Computed values

At the HISS level, interstitial Cl in amorphous In-Zn oxide (In:Zn = 5:1) (at a site where it rests at charge -1 as a chloride ion, with Cl bonded to In at 2.57 Å, In at 2.68 Å, In at 2.95 Å, Fermi level at the conduction band minimum, against ½Cl2) (remark: a learned potential made the glass; not checked against measurements; one site in one model) shows a charged-state formation energy (q = -1) of -0.53 eV.
According to PBEsol ΔSCF on r2SCAN+rVV10 geometries, an N atom (in a molecule with no bond to the surface; bonded to 3 C; accepting an H bond from O) of intact adsorbed NMe3 on low-cristobalite SiO2 (101) facet terminated by single silanols at 4.9/nm² (coverage 0.61 per nm²) (remark: not checked against measurements) has a core-level N 1s binding-energy shift (relative to N bonded to 3 C in gaseous NMe3) of 0.84 eV.
At the transition-state theory on HSE06-D3(BJ)//r2SCAN+rVV10 level, the reaction AsH3(g) → AsH2* + H* (dissociative adsorption; AsH2 goes to the Ga atom and H to the N atom) at two bonded surface atoms (bare Ga and bare N) on clean GaN(10-10) (1.32 nm² cell) (remark: r2SCAN+rVV10 missed its lab check on barriers; a higher saddle may lie on the way) shows a log rate (base 10, s⁻¹ per free site) with the gas at 1 Torr as the initial state, at 700 °C of 4.0, a log rate (base 10, s⁻¹ per free site) with the gas at 1 Torr as the initial state, at 900 °C of 3.9, a log rate (base 10, s⁻¹ per free site) with the gas at 1 Torr as the initial state, at 1100 °C of 3.9, a log10 of the rate constant in s⁻¹ from the adsorbed state at 700 °C of 9.5, a log10 of the rate constant in s⁻¹ from the adsorbed state at 900 °C of 10.2 and a log10 of the rate constant in s⁻¹ from the adsorbed state at 1100 °C of 10.6.
At the RPBE//rev-vdW-DF2 level, the conversion of surface-bound Al(CH3)3Cl and RuCl(CO)3 into surface-bound Ru(CH3)Cl(CO)3 and Al(CH3)2Cl on Ru(0001) (remark: a bond is so stretched that an adsorbate may be little more than its pieces; close to its periodic image, so may depend on the cell's size; the barrier may be far too high, as the path may not begin at the reactant's lowest pose; the path may not begin at the reactant's pose; only an estimate, as no saddle converged) shows an activation energy relative to the separately adsorbed reactants of 2.16 eV.
According to HSE06 on r2SCAN geometries, Mo_i in amorphous Zn2SiO4 (mean over cells' lowest sites) (remark: not checked against measurements; a learned potential made the glass; charge or spin leaves the guest in some cells; an electronic state is unsure) has a (+/0) level relative to the valence band maximum of 3.73 eV.
According to HISS, H at an interstitial site (H_i) in zinc-blende SiGe in #216 (an ordered alloy, net spin 1 μB at charge 0 and 0 μB at charge -1) (remark: one charge is never the lowest (negative U); such values missed their lab check) has a relaxation energy in charge state 0, from the equilibrium geometry of charge state -1 of 0.15 eV, a Huang–Rhys factor S for relaxation in charge state 0 from the geometry of charge state -1 of 10, an energy of the effective phonon mode at charge 0, 1D configuration coordinate for the 0/-1 transition of 15 meV, a relaxation energy in charge state -1, from the equilibrium geometry of charge state 0 of 0.29 eV, a Huang–Rhys factor S for relaxation in charge state -1 from the geometry of charge state 0 of 13 and an energy of the effective phonon mode at charge -1, 1D configuration coordinate for the 0/-1 transition of 23 meV.
According to ωB97X-D3(BJ), the transition state of the gas-phase reaction HfCp2Cl2 + HOSiH2OSiH2OH → Hf(OSiH2OSiH2OH)CpCl2 + CpH (singlet path, step 1 of 2; path: direct proton transfer from the second OH; second reactant: a molecular model of a pair of neighbouring silanols; surface modeled: silica) has a r(Hf–O) for the bond made in the reaction of 2.30 Å, a MBO of the Hf–O bond that forms in the reaction of 0.41, a r(H–C) for the bond made in the reaction of 1.48 Å, a MBO of the H–C bond that forms in the reaction of 0.46, a r(H–O) for the bond made in the reaction of 2.88 Å and a MBO of the H–O bond that forms in the reaction of 0.00.
At the DFT-r2SCAN level, an interstitial O2 molecule in amorphous In-Ga-Zn oxide (In:Ga:Zn = 1:4:1) (at a site beside a void where it rests at charge 0 as a triplet O2 molecule, with O bonded to no metal, and O bonded to In at 2.62 Å) (remark: a learned potential made the glass; not checked against measurements, and a related check on crystals missed; one site in one model) shows a (-/2-) level's depth below the conduction band minimum of 0.65 eV.